First-principles data

* MnP-type WP, +4.5% isotropic strain within the (001) plane: PET-OMAD-S (machine-learned potential) lowest optical phonon at the zone centre (negative if imaginary) 114.8 cm⁻¹
* ordered SnPbS₀.₅SeTe₀.₅ in Pmm2: PET-OMat-S (machine-learned potential) formation energy -0.43 eV/atom
* Co₄Ni in Immm: HSEsol density of states within about 0.2 eV of the Fermi level 0.324 states/eV per atom, spin polarisation near the Fermi level -29.65 %, largest spin moment on one atom 2.117 μB
* RbNaCdSnS₄ in I4̄: PET-OMAD-S (machine-learned potential) (remark: without LO-TO splitting) highest zone-center phonon 352 cm-1
* ordered CaSe₀.₈Te₀.₂ in I4/m: M06 calculated band gap 3.71 eV
* Pd5CdAs in P4/mmm, on the lattice of Pd5InAs: PBEsol density of states within about 0.2 eV of the Fermi level 0.351 states/eV per atom
* Al₃PAs₂ in I4̄m2: PET-OMat-S (machine-learned potential) elastic constant C44 53.36 GPa, Poisson's ratio (Hill average) 0.258, Vickers hardness (empirical estimate) 6.283 GPa, longitudinal speed of sound in a polycrystal 6.307 km/s, transverse speed of sound in a polycrystal 3.603 km/s, elastic Debye temperature 421.6 K
* ordered Sc₀.₂₅Ga₀.₂₅Al₀.₅N in Pmm2, +1.5% isotropic strain within the (001) plane: DSH calculated smallest direct gap 4.433 eV
* Ta in Im3̄m: PBEsol resistivity at 300 K 12.6 μΩ cm [measured: resistivity 12.4 μΩ cm (bulk)]
* Zr2Pd2AlSb in I-42d: PBEsol (remark: doubtful) mean electronic relative permittivity 21.28, long-wavelength refractive index (mean over directions) 4.613
* antiperovskite Fe₃PdN: PBEsol (remark: without LO-TO splitting) highest zone-center phonon 643 cm-1
* ordered Rb₀.₂₅K₀.₅Na₀.₂₅Br in P2/m: PBEsol (remark: without LO-TO splitting) highest zone-center phonon 146 cm-1
* TiSn₂Se₆ in P3̄1m, in the unit cell of TiSn₂S₆: PBEsol+DMFT largest lasting moment of a d shell in the paramagnet 0.048 μB, largest instantaneous moment of a d shell 1.435 μB, mass enhancement of the quasiparticles 1.063
* ZrCuIn₂ in P4/mmm, in the unit cell of ZrAgIn₂: HSE06 (remark: without LO-TO splitting) highest zone-center phonon 194 cm-1
* gamma-TiAl in P4/mmm, [001]–[110] shear strain: +3.6%: EAM (force field) (remark: without LO-TO splitting) highest zone-center phonon 421 cm-1
* InGaBAlP₄ in Pm, ε = -3.6% along [001], all other strain components zero: PBEsol lowest optical phonon at the zone centre (negative if imaginary) 52.71 cm⁻¹